Simulation summary

Mn2Cu3 (space group I4/mmm), +1% uniaxial strain along [100] by PBEsol -> cell length c 13.66 angstrom, crystal density 8.131 g/cc, average nearest-neighbour interatomic distance 2.511 angstrom, d_min(Mn–first shell) 2.516 angstrom, largest Mn–ligand distance in the first coordination shell 3.028 angstrom, average Poisson strain -0.511 %
InMnNi₂ (space group Fm3̄m, no. 225) by PBEsol -> total magnetic moment per atom 1.1 Bohr magnetons per atom; vs experiment: saturation moment per atom = 1.1 μB
GaMo₄Se₈ (space group F4̄3m, no. 216), +0.8% (001) biaxial strain by PBEsol (remark: doubtful) -> DOS within ~0.4 eV of EF 0.379 states/eV per atom
Nb4CP3 (space group P3m1) by LDA -> DOS within ~0.4 eV of EF 0.451 states/eV per atom